Simulation summary

hexagonal AgCo7 (P-6m2); r2SCAN+rVV10; net magnetic moment μ: 1.58 μ_B/atom